r2SCAN+U predicts that K₂MnVF₆ (space group Fm3̄m) has a field gradient Vzz (K) of 0.00 ×10²¹ V/m², a field gradient Vzz (Mn) of 0.00 ×10²¹ V/m², a field gradient Vzz (V) of 0.00 ×10²¹ V/m², a field gradient Vzz (F) of 6.15 ×10²¹ V/m² and a field gradient's asymmetry (F) of 0.00. r2SCAN predicts that Cu2FeGeS4 (space group Pmn21) has a field gradient Vzz (Ge) of 0.47 ×10²¹ V/m², a field gradient's asymmetry (Ge) of 0.37, a quadrupole coupling size (Ge) of 2.23 MHz and a highest NQR line (Ge) of 0.367 MHz. r2SCAN+U+rVV10 predicts that NaInTiCl₆ (space group P312) has a field gradient Vzz (Na) of 0.30 ×10²¹ V/m², a field gradient's asymmetry (Na) of 0.00, a quadrupole coupling size (Na) of 0.754 MHz, a highest NQR line (Na) of 0.377 MHz, a field gradient Vzz (In) of -0.173 ×10²¹ V/m² and a field gradient's asymmetry (In) of 0.00. r2SCAN predicts that MgZrRh₄Zn₂ (space group P4/mmm) has a field gradient Vzz (Mg) of 0.07 ×10²¹ V/m², a field gradient's asymmetry (Mg) of 0.00, a quadrupole coupling size (Mg) of 0.348 MHz, a highest NQR line (Mg) of 0.104 MHz, a field gradient Vzz (Zr) of 0.04 ×10²¹ V/m² and a field gradient's asymmetry (Zr) of 0.00. r2SCAN predicts that WNi₉Ga₂ (space group P4/mmm) has a field gradient Vzz (W) of 5.44 ×10²¹ V/m², a field gradient's asymmetry (W) of 0.00, a field gradient Vzz (Ga) of 0.69 ×10²¹ V/m², a field gradient's asymmetry (Ga) of 0.00, a quadrupole coupling size (Ga) of 2.87 MHz and a highest NQR line (Ga) of 1.44 MHz. r2SCAN+rVV10 gives C3H4N2OS (space group P21/c) a field gradient Vzz (O) of -13.7 ×10²¹ V/m², a field gradient's asymmetry (O) of 0.31, a quadrupole coupling size (O) of 8.45 MHz, a highest NQR line (O) of 2.49 MHz, a field gradient Vzz (S) of -21.8 ×10²¹ V/m² and a field gradient's asymmetry (S) of 0.82. r2SCAN+U gives RbNpWO₆ (space group Imma) a field gradient Vzz (Rb) of -0.26 ×10²¹ V/m², a field gradient's asymmetry (Rb) of 0.53, a quadrupole coupling size (Rb) of 0.851 MHz, a highest NQR line (Rb) of 0.445 MHz, a field gradient Vzz (W) of 9.22 ×10²¹ V/m² and a field gradient's asymmetry (W) of 0.02. r2SCAN+rVV10 gives MgSb6S8I4 (space group P-1) a field gradient Vzz (Mg) of -0.74 ×10²¹ V/m², a field gradient's asymmetry (Mg) of 0.43, a quadrupole coupling size (Mg) of 3.54 MHz and a highest NQR line (Mg) of 1.03 MHz. r2SCAN+rVV10 gives Na3SrEu2Sb3 (space group Amm2) a field gradient Vzz (Sr) of 4.82 ×10²¹ V/m², a field gradient's asymmetry (Sr) of 0.22, a quadrupole coupling size (Sr) of 35.6 MHz, a highest NQR line (Sr) of 5.91 MHz, a field gradient Vzz (Eu) of 10.2 ×10²¹ V/m² and a field gradient's asymmetry (Eu) of 0.05. r2SCAN gives TaNi2Pt8 (space group C2/m) a field gradient Vzz (Ta) of -4.32 ×10²¹ V/m², a field gradient's asymmetry (Ta) of 0.77, a quadrupole coupling size (Ta) of 331 MHz, a highest NQR line (Ta) of 66.5 MHz, a field gradient Vzz (Ni) of -4.25 ×10²¹ V/m² and a field gradient's asymmetry (Ni) of 0.61. r2SCAN predicts that Ni4InSn6 (space group I-42m) has a field gradient Vzz (Ni) of -1.53 ×10²¹ V/m², a field gradient's asymmetry (Ni) of 0.26, a quadrupole coupling size (Ni) of 5.98 MHz, a highest NQR line (Ni) of 3.02 MHz, a field gradient Vzz (In) of -4.16 ×10²¹ V/m² and a field gradient's asymmetry (In) of 0.00. r2SCAN predicts that FeRhIr (space group I4mm) has a field gradient Vzz (Fe) of -2.12 ×10²¹ V/m², a field gradient's asymmetry (Fe) of 0.62, a field gradient Vzz (Rh) of -1.00 ×10²¹ V/m² and a field gradient's asymmetry (Rh) of 0.69.